Calculated properties

[r2SCAN+rVV10] BLiO12Si5 [P2_1, no. 4]: volume = 14.2 Å³/atom
[vdW-DF3-opt2] LiWN2H2 [P3m1]: formation energy = -0.60 eV/atom